First-principles data

Mg2La3In (P4/mmm), (101) surface, 14.8 Å film; r2SCAN+SOC; surface energy per unit area: 0.9 J/m^2
Ti4CoSn(101) surface (P4/mcc, tetragonal), 6.0 Å film; DFT (LDA) (remark: doubtful: it includes the strain energy of another functional's geometry); surface energy per unit area: 1.7 J/m^2
ScIn2N3 (Immm), (010) surface, 9.3 Å film; r2SCAN+rVV10+SOC; surface energy per unit area: 1.3 J/m^2
Rh5NiAl4(110) surface (P4/mmm, tetragonal), 8.4 Å film; hybrid DFT (HSE06) (remark: doubtful: it includes the strain energy of another functional's geometry); surface energy per unit area: 2.0 J/m^2
Pd2In(001) surface (Pnma, orthorhombic), 12.4 Å film; hybrid DFT (HSE06) (remark: doubtful: it includes the strain energy of another functional's geometry); surface energy per unit area: 1.3 J/m^2
YSc5P6(010) surface (C2/m, monoclinic), 11.3 Å film; vdW-DF (remark: doubtful: it includes the strain energy of another functional's geometry); surface energy per unit area: 1.6 J/m^2
V10Mn (C2/m), (100) surface, 20.6 Å film; DFT (LDA) (remark: doubtful: it includes the strain energy of another functional's geometry); surface energy per unit area: 3.1 J/m^2
BiAsSe(110) surface (Pnma, orthorhombic), 3.5 Å film; DFT (r2SCAN); surface energy per unit area: 0.3 J/m^2
Ru2Ir2Co(11-20) surface (R3m, rhombohedral), 8.0 Å film; MACE-MPA-0 (machine-learned potential); surface energy per unit area: 2.7 J/m^2
LiTaIrAl (F-43m), (110) surface, 6.5 Å film; vdW-DF-C09 (remark: doubtful: it includes the strain energy of another functional's geometry); surface energy per unit area: 2.7 J/m^2
AgCu4Al3 (P3m1), (11-20) surface, 4.1 Å film; DFT (PBEsol); surface energy per unit area: 1.4 J/m^2
TiCoAl(10-10) surface (P6_3/mmc, hexagonal), 7.2 Å film; vdW-DF2 (remark: doubtful: it includes the strain energy of another functional's geometry); surface energy per unit area: 2.1 J/m^2
TiMnO4 (P2/c), (001) surface, 4.9 Å film; HISS (remark: not the ground state; doubtful: it includes the strain energy of another functional's geometry); surface energy per unit area: 1.3 J/m^2
MgHfZrZn(110) surface (P4mm, tetragonal), 6.5 Å film; DFT (PBEsol); surface energy per unit area: 1.6 J/m^2
Ba2SrGe6(100) surface (Immm, orthorhombic), 7.0 Å film; PET-OMat-S (machine-learned potential); surface energy per unit area: 0.5 J/m^2
Ti3Pt3Ge2Si (Imm2), (100) surface, 6.2 Å film; WC (remark: doubtful: it includes the strain energy of another functional's geometry); surface energy per unit area: 2.3 J/m^2
Pt3Cu4(100) surface (I4/mmm, tetragonal), 4.1 Å film; r2SCAN+SOC (remark: doubtful: it includes the strain energy of another functional's geometry); surface energy per unit area: 2.0 J/m^2
SrPdNiSb2(100) surface (P4/nmm, tetragonal), 9.0 Å film; DFT (LDA) (remark: doubtful: it includes the strain energy of another functional's geometry); surface energy per unit area: 1.0 J/m^2
VCo4Al5(110) surface (P4/mmm, tetragonal), 4.0 Å film; hybrid DFT (HSE06) (remark: doubtful: it includes the strain energy of another functional's geometry); surface energy per unit area: 2.4 J/m^2
ScInO (R-3m), (11-20) surface, 10.3 Å film; DFT (LDA) (remark: doubtful: it includes the strain energy of another functional's geometry); surface energy per unit area: 1.0 J/m^2
ZrGe3 (Cmcm), (001) surface, 5.7 Å film; PBEsol+D3(BJ); surface energy per unit area: 1.8 J/m^2
FePt5(101) surface (P4/mmm, tetragonal), 8.0 Å film; hybrid DFT (HSE06) (remark: doubtful: it includes the strain energy of another functional's geometry); surface energy per unit area: 1.9 J/m^2
Mg4La2PtAg(110) surface (Amm2, orthorhombic), 9.7 Å film; vdW-DF2 (remark: doubtful: it includes the strain energy of another functional's geometry); surface energy per unit area: 1.0 J/m^2
CoNi2Al2(001) surface (I4/mmm, tetragonal), 21.5 Å film; hybrid DFT (HSE06) (remark: doubtful: it includes the strain energy of another functional's geometry); surface energy per unit area: 2.3 J/m^2